Calculated properties

Calculations on the (001) facet of Sr₃Ga₂O₆ [I4/mmm] with DFT (r2SCAN) yield a ΔE_ads (molecularly adsorbed H₂O, this calculation's functional) of -0.79 eV.